DFT results

Formula  Space group  Case  Functional  Remark  Result
MnFeTi2O6  R3  (10-14) surface  DFT (r2SCAN)  -  surface energy 1.2 J/m^2
AlTiSiO$_5$  Pnma, no. 62  temperature: 300  Boltzmann equation in PET-OMat, on a structure that the potential relaxed and DFT didn't  without scattering by spins  direction-averaged lattice thermal conductivity at 300 K from the phonon BTE with a machine-learning interatomic potential 7.03 W/mK; highest principal lattice thermal conductivity at 300 K from the Peierls–Boltzmann equation with a machine-learned force field 8.72 W/mK; lowest principal lattice thermal conductivity (LTC) at 300 K from a phonon BTE calculation with a machine learning potential (MLP) 5.65 W/mK; anisotropy factor κ$_{lat}$(max)/κ$_{lat}$(min) at T = 300 K from the BTE with MLIP force constants 1.54; isotopically pure mean κ$_L$ at 300 K (MLIP, BTE) 7.06 W/mK; phonon thermal conductivity along a at 300 K from the BTE with MLIP force constants 5.65 W/mK
Sn$_2$SbSe  R$\bar{3}$m, no. 166  -  DFT (r2SCAN)  -  rms Fermi velocity 7.59 10⁵ m/s; Drude plasma frequency for E ∥ a 6.23 eV; plasma frequency ω$_p$ along b 6.23 eV; c-axis plasma frequency 5.98 eV
GaO  P42/m  temperature: 300  Boltzmann equation in r2SCAN  -  average lattice thermal conductivity at 300 K from the Boltzmann transport equation with r2SCAN 26.49 W/mK; lowest directional κ$_L$ at 300 K (r2SCAN) 17.19 W/mK; r2SCAN anisotropy ratio (max/min) of the lattice thermal conductivity κ$_L$ at 300 K 2.6; r2SCAN average phonon linewidth-to-frequency ratio at 300 K 0.6 %; wave-like tunneling fraction of the lattice thermal conductivity at 300 K from the Boltzmann transport equation with r2SCAN 0.37 %